Simulation summary

am-InGaZnO₄, O atom (bonded to 1 In, 1 Ga and 1 Zn; 3.30 Å from the defect) at interstitial H (charge -1; as a hydroxyl; nearest metals Ga at 2.4 Å, Zn at 2.6 Å, In at 2.8 Å, Ga at 3.1 Å and Zn at 3.3 Å) by r2SCAN meta-GGA (remark: such values missed their lab check; a learned potential made the glass; metals trap two of the electrons, and in HSE06 such forms are almost never as stable as charge +1; includes a lasting rearrangement of the glass) -> ¹⁷O C_Q -4.61 MHz, electric field gradient asymmetry parameter 0.71
non-crystalline In–Ga–Zn oxide with [In]:[Ga]:[Zn] = 2:2:1, O atom (bonded to 2 In, 1 Ga and 1 Zn; 3.88 Å from the defect) at interstitial H (charge +1; as a hydroxyl; nearest metals Ga at 2.3 Å, Ga at 2.5 Å, Ga at 2.6 Å, In at 2.7 Å and In at 3.5 Å) by HSE06 on r2SCAN geometries (remark: such values missed their lab check; a learned potential made the glass; includes a lasting rearrangement of the glass) -> ¹⁷O C_Q -2.92 MHz
non-crystalline In–Ga–Zn oxide with [In]:[Ga]:[Zn] = 2:1:1, O atom (bonded to 3 In and 1 Zn; 3.50 Å from the defect) at an O vacancy (charge +2; the missing O was bonded to 2 In, 1 Ga and 1 Zn; nearest metals Zn at 2.2 Å, Ga at 2.4 Å, In at 2.4 Å, In at 2.6 Å and Zn at 3.5 Å) by LAK on r2SCAN geometries (remark: such values missed their lab check; a learned potential made the glass; the sign means little, as η is near 1) -> ¹⁷O C_Q 1.53 MHz
am-In₂O₃, O atom (bonded to 3 In; 1.91 Å from the defect) at interstitial H (charge +1; as a hydroxyl; nearest metals In at 2.9 Å, In at 2.9 Å, In at 2.9 Å, In at 3.1 Å and In at 3.1 Å) by HSE06 on r2SCAN geometries (remark: such values missed their lab check; a learned potential made the glass) -> ¹⁷O C_Q 3.45 MHz
non-crystalline In–Ga–Zn oxide with [In]:[Ga]:[Zn] = 4:2:3, O atom (bonded to 2 Ga and 1 Zn at 1.85 to 1.89 Å), defect-free, melt-quenched sample 6 by r2SCAN meta-GGA (remark: such values missed their lab check; a learned potential made the glass) -> ¹⁷O C_Q 4.81 MHz, electric field gradient asymmetry parameter 0.27
non-crystalline In–Ga–Zn oxide with [In]:[Ga]:[Zn] = 1:3:2, O atom (bonded to 2 Ga and 2 Zn at 1.87 to 2.27 Å), defect-free, melt-quenched sample 2 by r2SCAN meta-GGA (remark: such values missed their lab check; a learned potential made the glass; the sign means little, as η is near 1) -> ¹⁷O C_Q 3.51 MHz, electric field gradient asymmetry parameter 0.92
amorphous In-Ga-Zn oxide (In:Ga:Zn = 3:1:2), O atom (bonded to 3 In and 1 Zn; 3.83 Å from the defect) at interstitial H (charge -1; as H on metal; nearest metals Ga at 1.7 Å, In at 1.9 Å, Zn at 2.2 Å, Ga at 3.0 Å and In at 3.4 Å) by LAK on r2SCAN geometries (remark: such values missed their lab check; a learned potential made the glass; the structure isn't a minimum in HSE06; usually not the lowest form at this charge) -> ¹⁷O C_Q 1.85 MHz
non-crystalline Ga-Zn oxide of metal composition Ga:Zn = 1:5, O atom (bonded to 4 Zn at 1.92 to 2.18 Å), defect-free, melt-quenched sample 2 by r2SCAN with semicore states (remark: such values missed their lab check; a learned potential made the glass) -> ¹⁷O C_Q -1.80 MHz
non-crystalline In–Ga–Zn oxide with [In]:[Ga]:[Zn] = 5:1:3, O atom (bonded to 3 In and 1 Zn at 2.12 to 2.23 Å), defect-free, melt-quenched sample 2 by LAK on r2SCAN geometries (remark: such values missed their lab check; a learned potential made the glass) -> ¹⁷O C_Q 2.71 MHz
amorphous Ga-Zn oxide (Ga:Zn = 2:1), O atom (bonded to 3 Ga at 1.86 to 2.02 Å), defect-free, quenched sample 2 by r2SCAN meta-GGA (remark: such values missed their lab check; a learned potential made the glass) -> ¹⁷O C_Q 3.67 MHz, electric field gradient asymmetry parameter 0.85
am-Ga₂O₃, O atom (bonded to 3 Ga; 3.43 Å from the defect) at interstitial H (charge -1; as H on metal; nearest metals Ga at 1.6 Å, Ga at 1.7 Å, Ga at 2.5 Å, Ga at 2.6 Å and Ga at 3.2 Å) by r2SCAN meta-GGA (remark: such values missed their lab check; a learned potential made the glass; usually not the lowest form at this charge) -> ¹⁷O C_Q 5.48 MHz, electric field gradient asymmetry parameter 0.15